DFT results

Q: What does r²SCAN+rVV10 with HSE06 band edges give for an YScO3(110)/FeP2(010) junction?
A: The valence band offset ΔE_v (positive if lower in the substrate) is -2.66 eV and the conduction band offset ΔE_c (positive if lower in the substrate) is 2.02 eV.

Q: What does r²SCAN+rVV10 with HSE06 band edges give for a LiO(11-20)/cubic CdSe(110) junction?
A: The valence band offset ΔE_v (positive if lower in the substrate) is -1.08 eV and the conduction band offset ΔE_c (positive if lower in the substrate) is 1.89 eV.

Q: What does r²SCAN+rVV10 with HSE06 band edges give for a Te(10-10)/Ag2BaGeS4(110) junction?
A: The valence band offset ΔE_v (positive if lower in the substrate) is -0.110 eV and the conduction band offset ΔE_c (positive if lower in the substrate) is -1.32 eV.

Task: estimate the r²SCAN+rVV10 with HSE06 band edges result for P-4m2 Ga2AsP(100) [zincblende (110)] on Fd-3m Ge(100), fit 4.
Answer: valence band offset ΔE_v (positive if lower in the substrate) -0.700 eV and conduction band offset ΔE_c (positive if lower in the substrate) 0.389 eV